Computed values

[hybrid DFT (HSE06)] Zn(CN)₂ (P-43m, No. 215): calculated band gap = 7.70 eV